Computed values

SCAN gives Al substituting for C (site 1 of 2) in CSi3 (P3m1) (1 in 8) a DOS within ~0.4 eV of E$_{F}$ of 0.108 states/eV per atom. GFN1-xTB (tight binding) gives Sb on the S site ($\mathrm{Sb_{S}}$) (next to 2 Pt and 1 Ta) in TaPt$_{3}$S$_{2}$Se$_{6}$ (Pm) (site fraction 1/6) a DOS within ~0.4 eV of E$_{F}$ of 0.350 states/eV per atom.